Within r2SCAN on HSE06 geometries, a F–Ti defect pair (F_O–Ti_Hf) in ferroelectric orthorhombic HfO2 (charge 0, spin 1/2, on the O site with 3 Hf at a mean 2.10 Å, about C1 symmetry, nucleus: O with 1 Ti at 2.09 Å and 3 Hf at 2.11 to 2.22 Å, 2.09 Å from the atom with the most spin) (remark: the electron may be partly the host's own; in a test radical the isotropic part was over 25% off the all-electron value) is found to have an isotropic ¹⁷O hyperfine constant A_iso of -0.73 MHz and an A_dip(¹⁷O) (A∥ = A_iso + 2A_dip) of -3.06 MHz. Within PBEsol on HSE06 geometries, Zn on Al's site next to Zr on Al's site in alpha-Al2O3 in R-3c (charge -1, spin 1/2, about C1 symmetry, nucleus: O with 3 Al at 1.81 to 1.94 Å and 1 Zr at 2.10 Å, 2.1 Å from the atom with the most spin) is found to have an isotropic ¹⁷O hyperfine constant A_iso of 2.92 MHz, an A_dip(¹⁷O) (A∥ = A_iso + 2A_dip) of -5.71 MHz, a ¹⁷O quadrupole coupling constant of 2.16 MHz and a spin-up minus spin-down electron count in the atom's Voronoi cell of 0.067 electrons. Within DD-PBE0 on HSE06 geometries, a Ge–Si defect pair (Ge_Zr–Si_Zr) in monoclinic ZrO2 (charge +1, spin 1/2, about C1 symmetry, nucleus: O with 3 Zr at 2.03 to 2.21 Å, 2.79 Å from the atom with the most spin) is found to have an isotropic ¹⁷O hyperfine constant A_iso of -4.21 MHz, an A_dip(¹⁷O) (A∥ = A_iso + 2A_dip) of -4.47 MHz, a ¹⁷O quadrupole coupling constant of -0.52 MHz and a spin-up minus spin-down electron count in the atom's Voronoi cell of 0.025 electrons. An Al–H defect pair (Al_Zr–H_i) in ordered Hf0.5Zr0.5O2 in Pc (polar orthorhombic phase, Hf and Zr in alternate (001) planes, charge -1, spin 1/2, about C1 symmetry, nucleus: O with 2 Zr at 2.11 to 2.30 Å and 2 Hf at 2.13 to 2.17 Å, 2.3 Å from the atom with the most spin) was studied in r2SCAN on HSE06 geometries (remark: this charge is never the stable one; in a test radical the isotropic part was over 25% off the all-electron value), where its isotropic ¹⁷O hyperfine constant A_iso equals -12.3 MHz and its A_dip(¹⁷O) (A∥ = A_iso + 2A_dip) equals -6.30 MHz.